Calculated properties

With PBEsol on HSE06 geometries, we obtain for the Y_Al–B_Al pair in 2H-AlN (charge -1, spin 1/2, about Cs symmetry, nucleus: N with 1 B at 1.59 Å and 3 Al at 1.91 to 1.92 Å, 1.59 Å from the atom with the most spin, mean of 2 alike) a ¹⁴N Fermi contact hyperfine constant of 14.0 MHz, a ¹⁴N anisotropic hyperfine constant b (A∥ = a + 2b) of 1.70 MHz, an e²Qq/h (¹⁴N) of 1.40 MHz and a ∫(ρ↑ − ρ↓) dV over the atom's Voronoi cell of 0.044 electrons.